Simulation summary

We ran r2SCAN on BaSr₄Au₂O₈ (I4/mmm, No. 139) (at 300 K) and found that its 50% thermal conductivity accumulation frequency at 100 nm grain size is 65 cm-1 and its 90% thermal conductivity accumulation frequency at 100 nm grain size is 257 cm-1. We ran r2SCAN on half-Heusler TiIrSb (F-43m) (at 300 K) and found that its 50% thermal conductivity accumulation frequency at 100 nm grain size is 85 cm-1 and its 90% thermal conductivity accumulation frequency at 100 nm grain size is 175 cm-1. When RuSbO₄ (P2₁/c, No. 14) (at 300 K) is calculated with r2SCAN, the 50% thermal conductivity accumulation frequency at 100 nm grain size is 125 cm-1 and the 90% thermal conductivity accumulation frequency at 100 nm grain size is 272 cm-1. We ran r2SCAN on Li₄SrN₂ (I4₁/amd, No. 141) (at 300 K) and found that its 50% thermal conductivity accumulation frequency at 100 nm grain size is 159 cm-1 and its 90% thermal conductivity accumulation frequency at 100 nm grain size is 406 cm-1. We ran r2SCAN on Sr₂PdHfO₆ (P2₁/c, No. 14) (at 300 K) and found that its 50% thermal conductivity accumulation frequency at 100 nm grain size is 82 cm-1 and its 90% thermal conductivity accumulation frequency at 100 nm grain size is 333 cm-1. When Zn₃BeS₄ (R3m, No. 160) (at 600 K) is calculated with r2SCAN, the 50% thermal conductivity accumulation frequency at 100 nm grain size is 74 cm-1 and the 90% thermal conductivity accumulation frequency at 100 nm grain size is 157 cm-1. When MgTi2O2(PO4)2 (P21/c) (at 600 K) is calculated with r2SCAN, the 50% thermal conductivity accumulation frequency at 100 nm grain size is 90 cm-1 and the 90% thermal conductivity accumulation frequency at 100 nm grain size is 445 cm-1. We ran r²SCAN+rVV10 on C8H10O8P2U (P21/c) (at 300 K) and found that its 50% thermal conductivity accumulation frequency at 100 nm grain size is 34 cm-1 and its 90% thermal conductivity accumulation frequency at 100 nm grain size is 186 cm-1.